Computed values

Pb5SSe3Te [R3m] was studied in PET-OMAD-S (machine-learned potential), where its formation enthalpy equals -0.50 eV/atom.

Within HSE06 hybrid DFT, NaAlSe2S [Cm] is found to have a formation enthalpy of -0.72 eV/atom.

BaSr2NiO4 [C2/c] was studied in DFT (PBEsol), where its formation enthalpy equals -2.23 eV/atom.

CuAgCdGeTe4 [I-4] was studied in DFT-LDA, where its formation enthalpy equals -0.01 eV/atom.

Within TPSS, Zn5Hg3S8 [P3m1] (remark: doubtful: it includes the strain energy of another functional's geometry) is found to have a formation enthalpy of -0.48 eV/atom.

ordered Ga0.2Al0.8P [Imm2] was studied in PET-MAD-S 1.6 (machine-learned potential), where its formation enthalpy equals -0.69 eV/atom.

Within PBEsol+D3(BJ), InGaNSb [Pmn2_1] (remark: doubtful: it includes the strain energy of another functional's geometry) is found to have a formation enthalpy of 0.06 eV/atom.

Within r2SCAN+SOC, Sn2Sb2Te5 [P-3m1] (remark: doubtful: it includes the strain energy of another functional's geometry) is found to have a formation enthalpy of -0.18 eV/atom.

Within vdW-DF, BaIr2BP [I4mm] is found to have a formation enthalpy of -0.74 eV/atom.

Within DFT (PBEsol), HfAuAl [F-43m] is found to have a formation enthalpy of -0.53 eV/atom.

Within r2SCAN meta-GGA, Mg3ZrCu4 [Im-3m] is found to have a formation enthalpy of 0.01 eV/atom.

Y2GaC [R-3m] was studied in DFT (PBEsol), where its formation enthalpy equals -0.40 eV/atom.

KYSTe [R3m] was studied in LAK, where its formation enthalpy equals -1.86 eV/atom.

HfPt2S2Se4 [Cm] was studied in r2SCAN+SOC (remark: doubtful: it includes the strain energy of another functional's geometry), where its formation enthalpy equals -0.82 eV/atom.

Y2In3Ga3N8 [P3m1] was studied in DFT (PBEsol), where its formation enthalpy equals -0.50 eV/atom.

Within DFT (PBEsol), Hf4C2SbTe [P-6m2] is found to have a formation enthalpy of -0.87 eV/atom.

Within RPA@r2SCAN, Si3C [R-3m] (remark: doubtful: it includes the strain energy of another functional's geometry) is found to have a formation enthalpy of 0.30 eV/atom.

Within r2SCAN meta-GGA, HfTiTaN3 [I4mm] is found to have a formation enthalpy of -1.62 eV/atom.

Within DFT (PBEsol), PdGaAl [F-43m] is found to have a formation enthalpy of -0.54 eV/atom.

Within PET-OMAD-S (machine-learned potential), Sc5AlN6 [P-3m1] is found to have a formation enthalpy of -1.95 eV/atom.

VPt2Al [Fm-3m] was studied in DFT (PBEsol), where its formation enthalpy equals -0.59 eV/atom.

MgZnAl [Cmcm] was studied in r2SCAN meta-GGA, where its formation enthalpy equals -0.02 eV/atom.

Within r2SCAN meta-GGA, Ti3Pd [Cmcm] is found to have a formation enthalpy of -0.28 eV/atom.

CaCu2In [Fm-3m] was studied in r2SCAN-L, where its formation enthalpy equals -0.14 eV/atom.